DFT results

compound & space group & system & functional & remark & Seebeck coefficient at 900 K (doping 1e+18 per cm³) [μV/K] & Seebeck coefficient at 900 K (doping 1e+19 per cm³) [μV/K] & Seebeck coefficient at 900 K (doping 1e+20 per cm³) [μV/K] & Seebeck coefficient at 900 K (doping 1e+21 per cm³) [μV/K] \\
\hline
La3AuSnS7 & P63 & electrons & r²SCAN + spin-orbit coupling & - & -737 & -539 & -340 & -143 \\
Li3Ba2TaN4 & C2/c & electrons & r²SCAN + spin-orbit coupling & - & -759 & -560 & -363 & -170 \\
SnMgF4 & P-1 & conduction electrons & HSE06 + spin-orbit coupling & - & -781 & -583 & -385 & -189 \\
cesium hexafluoroaurate & R-3 & conduction electrons & HSE06 + spin-orbit coupling & The electrons are so heavy that they may hop rather than move in bands, which the calculation assumes & -862 & -663 & -464 & -264 \\